Simulation summary

Crystal & Symmetry & Method & Result \\
\hline
Rb$_{4}$As$_{2}$Se$_{5}$ & Cm, No. 8 & r2SCAN+rVV10 & distance between the nearest arsenic and selenium atoms 2.36 Å; distance between the nearest rubidium and selenium atoms 3.39 Å \\
Rb$_{2}$Pu$_{2}$HfSe$_{6}$ & C2/m, No. 12 & r2SCAN+rVV10 & distance between the nearest hafnium and selenium atoms 2.70 Å; distance between the nearest plutonium and selenium atoms 2.91 Å; distance between the nearest rubidium and selenium atoms 3.40 Å \\
Y$_{4}$PTe$_{3}$ & Cmmm, No. 65 & r2SCAN+rVV10 & distance between the nearest yttrium and phosphorus atoms 2.75 Å; distance between the nearest yttrium and tellurium atoms 3.03 Å \\
ScTiB$_{4}$ & Immm, No. 71 & r2SCAN & B–B nearest-neighbor distance 1.78 Å; distance between the nearest scandium and boron atoms 2.45 Å; distance between the nearest titanium and boron atoms 2.45 Å \\
Sc$_{2}$TaRu$_{3}$ & P4/mmm, No. 123 & r2SCAN & distance between the nearest tantalum and ruthenium atoms 2.70 Å; distance between the nearest scandium and ruthenium atoms 2.74 Å \\
Sc$_{2}$CoCu$_{2}$ & I4/mmm, No. 139 & r2SCAN & Cu–Cu nearest-neighbor distance 2.55 Å; distance between the nearest scandium and cobalt atoms 2.72 Å \\
Cu$_{3}$SnP$_{7}$ & P2$_{1}$/m, No. 11 & r2SCAN & P–P nearest-neighbor distance 2.19 Å; distance between the nearest copper and phosphorus atoms 2.26 Å; distance between the nearest tin and phosphorus atoms 2.62 Å \\
Rb$_{3}$La$_{3}$PuSe$_{8}$ & R$\bar{3}$m, No. 166 & r2SCAN+rVV10 & distance between the nearest plutonium and selenium atoms 2.85 Å; distance between the nearest lanthanum and selenium atoms 3.01 Å; distance between the nearest rubidium and selenium atoms 3.45 Å \\
2H-TaSe$_{2}$ & P6$_{3}$/mmc, No. 194 & r2SCAN+rVV10 & distance between the nearest tantalum and selenium atoms 2.60 Å \\
Mn$_{3}$NiP$_{4}$ & Pm, No. 6 & r2SCAN & distance between the nearest manganese and phosphorus atoms 2.21 Å; distance between the nearest nickel and phosphorus atoms 2.26 Å \\
La$_{2}$MgIr$_{3}$Ga$_{4}$ & P$\bar{4}$m2, No. 115 & r2SCAN & distance between the nearest iridium and gallium atoms 2.54 Å; distance between the nearest magnesium and gallium atoms 2.61 Å; distance between the nearest lanthanum and iridium atoms 3.20 Å \\
Hf$_{2}$AlB$_{6}$ & P6/mmm, No. 191 & r2SCAN & B–B nearest-neighbor distance 1.77 Å; distance between the nearest aluminum and boron atoms 2.46 Å; distance between the nearest hafnium and boron atoms 2.48 Å \\
Ag₂Br₈Th & No. 12 & r2SCAN+rVV10 & Br–Br nearest-neighbor distance 2.35 Å; distance between the nearest silver and bromine atoms 2.62 Å; distance between the nearest thorium and bromine atoms 2.84 Å \\
Ra2ReF8 & C2/m & r2SCAN & distance between the nearest rhenium and fluorine atoms 1.94 Å; distance between the nearest radium and fluorine atoms 2.64 Å \\
HfTi$_{2}$Ni$_{2}$Pd$_{2}$As$_{4}$ & Pm, No. 6 & r2SCAN & distance between the nearest nickel and arsenic atoms 2.33 Å; distance between the nearest palladium and arsenic atoms 2.48 Å; distance between the nearest titanium and arsenic atoms 2.48 Å; distance between the nearest hafnium and arsenic atoms 2.66 Å \\
HfCo$_{4}$Al$_{3}$ & P4/mmm, No. 123 & r2SCAN & distance between the nearest cobalt and aluminum atoms 2.50 Å; distance between the nearest hafnium and cobalt atoms 2.58 Å \\
RbLiF$_{3}$ & P2$_{1}$/c, No. 14 & r2SCAN & F–F nearest-neighbor distance 1.67 Å; distance between the nearest lithium and fluorine atoms 1.85 Å; distance between the nearest rubidium and fluorine atoms 2.78 Å \\
SrCuZn & P-6m2 & r2SCAN & distance between the nearest copper and zinc atoms 2.50 Å; distance between the nearest strontium and copper atoms 3.32 Å \\
Tl$_{3}$Ni$_{2}$PaO$_{6}$ & C2/m, No. 12 & r2SCAN+U & distance between the nearest nickel and oxygen atoms 2.15 Å; distance between the nearest protactinium and oxygen atoms 2.18 Å; distance between the nearest thallium and oxygen atoms 2.80 Å \\
Mg$_{4}$MoPt$_{15}$ & P4/mmm, No. 123 & r2SCAN & distance between the nearest magnesium and platinum atoms 2.75 Å; distance between the nearest molybdenum and platinum atoms 2.75 Å; Pt–Pt nearest-neighbor distance 2.75 Å \\
Sr$_{3}$Ga$_{2}$NbO$_{9}$ & P$\bar{3}$m1, No. 164 & r2SCAN & distance between the nearest gallium and oxygen atoms 1.96 Å; distance between the nearest niobium and oxygen atoms 1.97 Å; distance between the nearest strontium and oxygen atoms 2.73 Å \\
Pb$_{2}$CdO$_{2}$BrCl & Cm, No. 8 & r2SCAN+rVV10 & distance between the nearest cadmium and oxygen atoms 2.15 Å; distance between the nearest lead and oxygen atoms 2.29 Å; distance between the nearest cadmium and chlorine atoms 2.72 Å; distance between the nearest cadmium and bromine atoms 2.87 Å \\
ScWMo & Imma, No. 74 & r2SCAN & Mo–Mo nearest-neighbor distance 2.67 Å; distance between the nearest tungsten and molybdenum atoms 2.69 Å; distance between the nearest scandium and tungsten atoms 3.14 Å \\
CaNbGe & P4/nmm, No. 129 & r2SCAN & distance between the nearest niobium and germanium atoms 2.77 Å; distance between the nearest calcium and germanium atoms 3.01 Å \\